When Ga substituting for Au (site 3 of 3) in Pd2Au5Zn in Pbam (1 in 20) is calculated with PBEsol, the mean density of states in a window of roughly ±0.4 eV centred on EF is 0.259 states/eV per atom.

When a Nb dopant on a Ta site (NbTa) (site 2 of 3) in Li2Ta3N5 in C2/m, #12 (16.7% Nb doping) is calculated with HSE06, the mean density of states in a window of roughly ±0.4 eV centred on EF is 0.107 states/eV per atom.

When a neutral Si vacancy in TaVSi2As2 in P4mm (24-atom cell) is calculated with PBEsol, the mean density of states in a window of roughly ±0.4 eV centred on EF is 0.407 states/eV per atom.

When a neutral Ba monovacancy (VBa) in Ba2Pd4ZnIn3 in C222, #21 (30-atom supercell) is calculated with r²SCAN, the mean density of states in a window of roughly ±0.4 eV centred on EF is 0.466 states/eV per atom.

We ran r2SCAN+rVV10 on Pb substituting for Ga in LaZrNi4Ga2 in P-6m2 (1 in 8) and found that its mean density of states in a window of roughly ±0.4 eV centred on EF is 0.667 states/eV per atom.

When a Sc dopant on an Al site (ScAl) (12-fold site) in Fe5Al8 in I-43m, #217 (1-in-16 replacement) is calculated with BEEF-vdW, the mean density of states in a window of roughly ±0.4 eV centred on EF is 0.600 states/eV per atom, the spin polarisation of the electronic states near the Fermi level is -51.26 %, the total spin moment per cell is 15.41 μ_B and the maximum local spin moment is 1.946 μ_B.

We ran r²SCAN on an As dopant on a N site (AsN) in Hf3ZrCN3 in Pm-3m, #221 (1-in-12 replacement) and found that its mean density of states in a window of roughly ±0.4 eV centred on EF is 0.280 states/eV per atom.

We ran r2SCAN+SOC on Si substituting for Al (next to 6 Al, 3 Hf and 3 Ti) in HfTi4Al2C3 in R3m (1 in 8) and found that its mean density of states in a window of roughly ±0.4 eV centred on EF is 0.308 states/eV per atom.

We ran r2SCAN+SOC on BaPd4BiP2 in P4/mmm, #123 and found that its mean density of states in a window of roughly ±0.4 eV centred on EF is 0.599 states/eV per atom.

We ran rVV10 on a neutral Cu-on-Rh antisite (CuRh) in RhCu in I4_1/amd, #141 (32-atom supercell) and found that its mean density of states in a window of roughly ±0.4 eV centred on EF is 1.150 states/eV per atom.

When a neutral Cu monovacancy (VCu) (site 4 of 5) in PtCu5 in Cm, #8 (36-atom supercell) is calculated with r2SCAN+SOC, the mean density of states in a window of roughly ±0.4 eV centred on EF is 0.386 states/eV per atom.

We ran PBEsol on CrIr4Rh2Pd in P-4m2, #115 and found that its mean density of states in a window of roughly ±0.4 eV centred on EF is 1.014 states/eV per atom, its spin polarisation of the electronic states near the Fermi level is 6.03 %, its maximum local spin moment is 0.767 μ_B and its mixing energy relative to CrRh6Pd and CrIr6Pd in the P4/mmm structure is -12.44 meV per atom.

When a neutral Ti-on-Cu antisite in Ti6CuZn in P4/mmm (32-atom cell) is calculated with AM05, the mean density of states in a window of roughly ±0.4 eV centred on EF is 1.359 states/eV per atom.

When a Te dopant on a Se site (TeSe) in CoSe in P-3m1, #164 (1-in-18 replacement) is calculated with HISS (remark: doubtful: the cells may be in different spin or electronic states, so their differences needn't come from the stated change), the mean density of states in a window of roughly ±0.4 eV centred on EF is 0.415 states/eV per atom.

When a Sb dopant on a Co site (SbCo) in C15 NbCo2 in Fd-3m, #227 (6.25% Sb doping) is calculated with WC, the mean density of states in a window of roughly ±0.4 eV centred on EF is 1.456 states/eV per atom.

When a N dopant on a C site (NC) in ScZrSnC in P-6m2, #187 (1-in-8 replacement) is calculated with r2SCAN+D3(BJ), the mean density of states in a window of roughly ±0.4 eV centred on EF is 0.326 states/eV per atom.

When Cl substituting for O (site 4 of 8) in NbWV2O8 in Cm (1 in 24) is calculated with r2SCAN+rVV10, the mean density of states in a window of roughly ±0.4 eV centred on EF is 0.238 states/eV per atom, the spin polarisation of the electronic states near the Fermi level is 81.51 %, the total spin moment per cell is 15.98 μ_B and the maximum local spin moment is 1.952 μ_B.

When Al substituting for Ge (site 4 of 5) in Ge5Si2C in Pm (10% Al) is calculated with r2SCAN+D3(BJ)-ATM, the mean density of states in a window of roughly ±0.4 eV centred on EF is 0.171 states/eV per atom.

When Pt6Ni5P in Immm is calculated with PBEsol, the mean density of states in a window of roughly ±0.4 eV centred on EF is 1.311 states/eV per atom, the spin polarisation of the electronic states near the Fermi level is -37.97 % and the maximum local spin moment is 0.676 μ_B.

When IrMoO5 in Amm2, #38 is calculated with HSE06 (remark: doubtful: the average over energy may be far from the value at the Fermi level itself, and can even change the other way), the mean density of states in a window of roughly ±0.4 eV centred on EF is 0.203 states/eV per atom.

When Ti3Ta4NbC4 in P3m1, #156 is calculated with MS-B86bl, the mean density of states in a window of roughly ±0.4 eV centred on EF is 0.637 states/eV per atom.

When a Cd dopant on an In site (CdIn) in Ba3In2As4 in C2/m, #12 (1-in-6 replacement) is calculated with PBEsol, the mean density of states in a window of roughly ±0.4 eV centred on EF is 0.304 states/eV per atom.

We ran HSE06 on a Zr atom occupying an Am lattice site in hexagonal RbAmCO5 in P63/mmc, hexagonal (16.7% Zr) (remark: doubtful) and found that its mean density of states in a window of roughly ±0.4 eV centred on EF is 0.015 states/eV per atom.

When an Y dopant on a Sc site (YSc) in Sc2TiNbGe2 in P-4m2, #115 (1-in-8 replacement) is calculated with r2SCAN+SOC, the mean density of states in a window of roughly ±0.4 eV centred on EF is 0.692 states/eV per atom.